Calculated properties

| Compound | Space group | Case | Theory | Remark | Result |
|---|---|---|---|---|---|
| amorphous phase of Ta30Si45N25 | - | melt-quench model | GGA-PBEsol | a learned potential made the glass | shortest distance from N to the nearest N 2.45 Å; shortest distance from N to the nearest Ta 1.92 Å; shortest distance from N to the nearest Si 1.70 Å; shortest distance from Ta to the nearest Ta 2.66 Å; shortest distance from Ta to the nearest Si 2.41 Å; shortest distance from Si to the nearest Si 2.25 Å |
| Ti | P63/mmc | randomly placed interstitial N atoms, 12.0 per 100 lattice sites | GGA-PBEsol | - | shortest distance from N to the nearest N 2.93 Å; shortest distance from N to the nearest Ti 2.03 Å; shortest distance from Ti to the nearest Ti 2.78 Å |
| molybdenum | Im-3m | nitrogen atoms inserted at random interstitial positions, defect-to-lattice-site ratio 3.0:100 | GGA-PBEsol | - | shortest distance from N to the nearest N 3.03 Å; shortest distance from N to the nearest Mo 1.94 Å; shortest distance from Mo to the nearest Mo 2.47 Å |
| nickel disilicide | Fm-3m | nitrogen atoms inserted at random interstitial positions, defect-to-lattice-site ratio 2.9:100 | GGA-PBEsol | - | shortest distance from N to the nearest N 2.66 Å; shortest distance from N to the nearest Ni 1.84 Å; shortest distance from N to the nearest Si 1.69 Å; shortest distance from Ni to the nearest Ni 3.36 Å; shortest distance from Ni to the nearest Si 2.16 Å; shortest distance from Si to the nearest Si 2.37 Å |
| Al3Sc | Pm-3m | randomly placed interstitial N atoms, 12.0 per 100 lattice sites | GGA-PBEsol | - | shortest distance from N to the nearest N 2.82 Å; shortest distance from N to the nearest Sc 2.09 Å; shortest distance from N to the nearest Al 1.95 Å; shortest distance from Sc to the nearest Sc 3.70 Å; shortest distance from Sc to the nearest Al 2.75 Å; shortest distance from Al to the nearest Al 2.81 Å |
| Ta2N | P-3m1 | randomly placed N vacancies, 6.1 per 100 lattice sites, or 18% of the N sites | GGA-PBEsol | a cell changed shape, which a film might not allow | shortest distance from N to the nearest N 2.96 Å; shortest distance from N to the nearest Ta 2.07 Å; shortest distance from Ta to the nearest Ta 2.77 Å |
| Co | P63/mmc | randomly placed interstitial N atoms, 3.1 per 100 lattice sites, begun with parallel moments | GGA-PBEsol | - | shortest distance from N to the nearest N 4.28 Å; shortest distance from N to the nearest Co 1.81 Å; shortest distance from Co to the nearest Co 2.33 Å |
| tungsten | Im-3m | nitrogen atoms inserted at random interstitial positions, defect-to-lattice-site ratio 3.0:100 | GGA-PBEsol | - | shortest distance from N to the nearest N 2.76 Å; shortest distance from N to the nearest W 1.85 Å; shortest distance from W to the nearest W 2.49 Å |
| amorphous phase of Mo80N20 | - | melt-quench model | GGA-PBEsol | a learned potential made the glass | shortest distance from N to the nearest N 2.54 Å; shortest distance from N to the nearest Mo 1.93 Å; shortest distance from Mo to the nearest Mo 2.38 Å |
| iridium | Fm-3m | nitrogen atoms inserted at random interstitial positions, defect-to-lattice-site ratio 2.9:100 | GGA-PBEsol | - | shortest distance from N to the nearest N 2.65 Å; shortest distance from N to the nearest Ir 1.88 Å; shortest distance from Ir to the nearest Ir 2.49 Å |
| aluminum | Fm-3m | nitrogen atoms inserted at random interstitial positions, defect-to-lattice-site ratio 12.0:100 | GGA-PBEsol | - | shortest distance from N to the nearest N 2.87 Å; shortest distance from N to the nearest Al 1.83 Å; shortest distance from Al to the nearest Al 2.61 Å |